compound & space group & system & functional & remark & result & lab value \\
\hline
SnGe & R$\bar{3}$m & - & RPBE & doubtful: it includes the strain energy of another functional's geometry & formation energy 0.1 eV/atom & - \\
MgCd$_2$O$_3$ & P$\bar{3}$m1 & - & PBE0@PBE & - & calculated band gap 2.5 eV & - \\
MgCd$_2$Zn$_3$O$_6$ & P3m1 & - & PW91 & - & calculated gap between filled and empty levels 0.134 eV & - \\
Sn$_3$Si$_{15}$Ge$_{16}$Sb$_2$ & R3m & well-separated dopants & DFT-PBEsol & doubtful: it includes the strain energy of another functional's geometry & interaction energy of the pair (negative for attraction) -0.166 eV & - \\
B1 MgO & - & (001) face, film thickness 17.0 Å & HSEsol & - & ionization potential 6.5 eV & MgO (Fm-3m): ionisation energy = 6.7 eV (MIES) \\
LiZnSb & P6$_3$mc & (11$\bar{2}$0) face, film thickness 4.3 Å & DFT-PBE & - & electron affinity 3.2 eV & - \\
YInN$_2$ & I4$_1$/amd & (001) face, film thickness 7.0 Å & rVV10 & doubtful: it includes the strain energy of another functional's geometry & surface energy 1.2 J/m2 & - \\
ZrMoIr2Si2 & Pmc21 & (010) surface, 21.7 Å film & r2SCAN+rVV10 & doubtful: it includes the strain energy of another functional's geometry & surface energy 3.0 J/m2 & - \\
NiAl2 & P-3m1 & neutral Ni vacancy, 27-atom cell, Ni-rich & DFT (LDA) & doubtful: it includes the strain energy of another functional's geometry & formation energy 1.7 eV & - \\
Mo2S2SeTe & P3m1 & Bi substituting for Se, 1 in 4 & PBE+D3(BJ) & - & substitution energy 1.9 eV & - \\
Zn$_2$SnGeN$_4$ & Pc & - & DFT-r2SCAN & - & electron effective mass 0.14 m_e & - \\
MoSSe & - & Cl dopant on a Se site in a sheet, 12.5% Cl doping & DFT (LDA) & - & electron affinity 4.3 eV & - \\
HfO$_2$ & P4$_2$/nmc & - & DFT-r2SCAN & doubtful: it includes the strain energy of another functional's geometry & formation energy -3.9 eV/atom & HfO2 (monoclinic, P21/c): formation enthalpy = -1144.7 kJ/mol, or -3.9547 eV/atom (298 K) \\
In$_3$AsSb$_2$ & P$\bar{3}$m1 & (10$\bar{1}$0) face, film thickness 3.5 Å & MACE-MPA-0 (machine-learned potential) & - & surface energy 0.3 J/m2 & - \\
NiCdSn$_2$ & P$\bar{3}$m1 & (10$\bar{1}$0) face, film thickness 11.0 Å & vdW-DF2 & - & calculated band gap 0.0 eV & - \\
CoPt2Ni & Pmmm & (110) surface, 4.3 Å film & PW91 & - & magnetic moment 0.9 μB/atom & - \\